{"compound": "Ta-Mo compound Ta₃Mo", "space_group": "Immm", "system": "neutral tantalum vacancy (site 2 of 2), 36-atom cell", "method": "SOGGA", "D(E) averaged from about 0.4 eV below to about 0.4 eV above E_F [states/eV per atom]": 0.972}
{"compound": "GaAlSb₂ (gallium aluminum antimonide)", "space_group": "C222", "method": "N12", "D(E) averaged from about 0.4 eV below to about 0.4 eV above E_F [states/eV per atom]": 0.371}
{"compound": "Sr₂Pd₆BSi", "space_group": "R3̄m", "method": "vdW-DF-C09", "D(E) averaged from about 0.4 eV below to about 0.4 eV above E_F [states/eV per atom]": 0.407}
{"compound": "Cu₁₀Sn₅Te₁₃I₂", "space_group": "P1", "system": "close pair", "method": "r2SCAN meta-GGA", "remark": "doubtful: the average over energy may be far from the value at the Fermi level itself, and can even change the other way", "D(E) averaged from about 0.4 eV below to about 0.4 eV above E_F [states/eV per atom]": 0.293}